Within revPBE, Zn2HfGeO6 (space group R3) is found to have an effective mass of electrons of 0.31 m_0.

Within PBE, lanthanum yttriate (space group P3m1) (+1.5% [0001] uniaxial strain) is found to have an effective mass of electrons of 1.02 m_0.

gallium(III) phosphate (space group I-4) was studied in PBE+D3(BJ), where its effective mass of electrons equals 0.56 m_0.

An isolated sheet of Sb4Se5S (uniaxial ΔL/L0 = +1.6% along the in-plane direction orthogonal to a shortest lattice vector) was studied in PBE, where its effective mass of electrons equals 0.22 m_0.

Within rev-vdW-DF2, W2Mo2Se5Te3 (space group P3m1) (-1% [11-20] uniaxial strain) (remark: doubtful: the gap is so narrow that the bands may be inverted) is found to have an effective mass of electrons of 0.66 m_0.

Sr2BiTaO6 (space group R-3) was studied in LAK (remark: doubtful), where its effective mass of electrons equals 0.84 m_0.

tungstyl chloride (space group Pmc21) (-1% [100] uniaxial strain) was studied in LDA (remark: doubtful), where its effective mass of electrons equals 0.64 m_0.

Within PBE, InAl2N3 (space group Cc) (-2.25% biaxial strain in the (001) plane) is found to have an effective mass of electrons of 0.25 m_0.

An isolated sheet of gallium monotelluride was studied in RPBE, where its effective mass of electrons equals 0.28 m_0.

A sheet of MoSTe was studied in r²SCAN, where its effective mass of electrons equals 0.61 m_0.

Within PBE+D3, In2GaAl3N6 (space group Cm) (-1.5% biaxial strain in the (001) plane) is found to have an effective mass of electrons of 0.19 m_0.

WSnS4 (space group P-6m2) was studied in LAK (remark: doubtful: the gap is so narrow that the bands may be inverted), where its effective mass of electrons equals 0.62 m_0.

Within PBE, cubic barium metatitanate (at a pressure of 6 GPa) (remark: doubtful: the differences between the cells may be largely numerical noise or rounding) is found to have an effective mass of electrons of 0.58 m_0. Measurements on BaTiO3 (P4mm) at ambient pressure find an electron mass of 6.5 m_e.

Sr2HfTiO6 (space group Amm2) (biaxially strained by +3% in the (001) plane, cell otherwise fixed) was studied in PBEsol, where its effective mass of electrons equals 1.60 m_0.

InGa5Al2N8 (space group I-4m2) ((001) in-plane biaxial strain of +1%) was studied in PBEsol, where its effective mass of electrons equals 0.18 m_0.

Sc2InGaSe6 (space group R3) ((0001) in-plane biaxial strain of -2%) was studied in GLLB-SC, where its effective mass of electrons equals 0.52 m_0.

Li4BaSe2I2 (space group P4/mmm) was studied in PBE+D3, where its effective mass of electrons equals 0.46 m_0.

Within PBE+D3(BJ), Mo4S5Se3 (space group P3m1) ((0001) in-plane biaxial strain of +1.2%) (remark: doubtful: the gap is so narrow that the bands may be inverted) is found to have an effective mass of electrons of 0.83 m_0.

Within vdW-DF2, aluminum orthoniobate (space group P-4m2) (with the lattice vectors of ScNbO4) (remark: doubtful) is found to have an effective mass of electrons of 0.68 m_0.

Within PBEsol, Sr2HfSnO6 (space group I4/m) is found to have an effective mass of electrons of 0.38 m_0.

Within PBEsol, hexagonal cadmium(II) telluride is found to have an effective mass of electrons of 0.05 m_0. In experiments on CdTe (F-43m), the electron mass is 0.096 m_e (298 K, density-of-states).

SnGeS2 (space group Pmn21) (+1.8% shear strain between [001] and [100]) was studied in LDA (remark: doubtful), where its effective mass of electrons equals 0.30 m_0.

Within PBE, an isolated sheet of germanium(II) selenide (with the lattice vectors of GeTe) is found to have an effective mass of electrons of 0.14 m_0.

Within PBEsol, Sr3Ti2SnO9 (space group P4/mmm) (-1.2% [100] uniaxial strain) is found to have an effective mass of electrons of 0.60 m_0.